First-principles data

PtPdSi (F-43m), neutral Pt vacancy, 24-atom cell | DFT (PBE) | average nearest-neighbor outward relaxation at the defect site: 0.024 angstrom | largest displacement of a host atom: 0.058 angstrom
HfMoS3Te (P3m1), neutral Te vacancy defect, supercell of 24 atoms | rev-vdW-DF2 | average nearest-neighbor outward relaxation at the defect site: -0.014 angstrom | largest displacement of a host atom: 0.047 angstrom
In2AlP2Sb (I4mm), neutral Sb-on-P antisite defect (next to 5 In), supercell of 30 atoms | DFT (PBE) | average nearest-neighbor outward relaxation at the defect site: 0.361 angstrom | largest displacement of a host atom: 1.765 angstrom
NaLiTa2O6 (R3), neutral Li vacancy defect, supercell of 40 atoms | DFT (PBEsol) | average nearest-neighbor outward relaxation at the defect site: 0.113 angstrom | largest displacement of a host atom: 0.146 angstrom
ordered PtGe0.5Si0.5 (P4mm), neutral Ge-on-Pt antisite defect (next to 4 Ge and 2 Si), supercell of 32 atoms | DFT (PBEsol) | average nearest-neighbor outward relaxation at the defect site: 0.041 angstrom | largest displacement of a host atom: 0.108 angstrom
Mo4Se4TeS3 (Cm), neutral S vacancy (site 3 of 3), 24-atom cell | PBE+D3(BJ) | average nearest-neighbor outward relaxation at the defect site: -0.007 angstrom | largest displacement of a host atom: 0.057 angstrom
ordered GaP0.25As0.75 (R3m), neutral Ga vacancy defect (site 2 of 4), in-plane biaxial strain of -0.5%, (0001) orientation (pseudocubic {111}), 32-atom simulation cell | DFT (PBE) | average nearest-neighbor outward relaxation at the defect site: -0.217 angstrom | largest displacement of a host atom: 0.270 angstrom
NbWS3Se (P1), neutral Nb-on-W antisite defect (next to 3 S and 3 Se), supercell of 24 atoms | r²SCAN+D3(BJ) | average nearest-neighbor outward relaxation at the defect site: 0.039 angstrom | largest displacement of a host atom: 0.074 angstrom
In2Ga5AlN8 (Pm), neutral N vacancy (site 8 of 8), 32-atom cell | DFT (PBE) | average nearest-neighbor outward relaxation at the defect site: -0.018 angstrom | largest displacement of a host atom: 0.271 angstrom
ordered Na0.5Li0.5S (P3m1), neutral S-on-Li antisite defect (site 2 of 4), supercell of 48 atoms | DFT (PBE) | average nearest-neighbor outward relaxation at the defect site: 0.182 angstrom | largest displacement of a host atom: 0.291 angstrom
Cs2SnBrI5 (I4mm), neutral I-on-Sn antisite defect, supercell of 36 atoms | DFT (r2SCAN) | average nearest-neighbor outward relaxation at the defect site: 0.151 angstrom | largest displacement of a host atom: 0.203 angstrom
SiGe5N8 (Pm), neutral N vacancy (site 3 of 8), 28-atom cell | DFT (r2SCAN) | average nearest-neighbor outward relaxation at the defect site: -0.113 angstrom | largest displacement of a host atom: 0.159 angstrom
ordered Mg0.5Zn0.5O (R-3m), neutral Zn vacancy defect, supercell of 32 atoms | DFT (PBE) | average nearest-neighbor outward relaxation at the defect site: 0.109 angstrom | largest displacement of a host atom: 0.136 angstrom
InCl (Cmcm), neutral In vacancy defect, supercell of 24 atoms | DFT (PBEsol) | average nearest-neighbor outward relaxation at the defect site: 0.109 angstrom | largest displacement of a host atom: 0.189 angstrom
alpha-WO3 (P4/nmm), neutral O vacancy defect (next to 2 W), supercell of 32 atoms | DFT (PBEsol) | average nearest-neighbor outward relaxation at the defect site: 0.159 angstrom | largest displacement of a host atom: 0.170 angstrom
TaNbO5 (Pmc2_1), neutral O vacancy defect (next to 1 Nb and 1 Ta), supercell of 28 atoms | DFT (PBEsol) | average nearest-neighbor outward relaxation at the defect site: 0.127 angstrom | largest displacement of a host atom: 0.159 angstrom